First-principles data

With HSE06, we obtain for Ag on Ti's site in rutile TiO2 [P42/mnm] (charge 0, spin 1/2, about D2h symmetry, nucleus: Ti with 6 O at 1.90 to 2.01 Å, 3.6 Å from the atom with the most spin, mean of 4 alike) (remark: hardly checked against measurements for such a metal; this charge is never the stable one) a principal ⁴⁷Ti hyperfine value (smallest in size) of 0.08 MHz, a principal ⁴⁷Ti hyperfine value (middle in size) of 0.70 MHz, a principal ⁴⁷Ti hyperfine value (largest in size) of -1.53 MHz and a core-polarization part of the isotropic ⁴⁷Ti hyperfine coupling of 0.55 MHz.
With HSE06, we obtain for V$_{Ga}$–Ti$_{Ga}$ in beta-Ga$_2$O$_3$ (charge +1, spin 1/2, on the Ga site with 4 O at a mean 1.84 Å and the Ga site with 4 O at a mean 1.84 Å, about C2 symmetry, nucleus: Ti with 6 O at 1.86 to 2.05 Å, part of the defect, 3.67 Å from the atom with the most spin) (remark: transition-metal guests' couplings missed their lab check; the ground state is unsure; may be spin-contaminated) a principal ⁴⁷Ti hyperfine value (smallest in size) of -3.23 MHz, a principal ⁴⁷Ti hyperfine value (middle in size) of -4.26 MHz, a principal ⁴⁷Ti hyperfine value (largest in size) of -4.27 MHz and a core-polarization part of the isotropic ⁴⁷Ti hyperfine coupling of 1.39 MHz.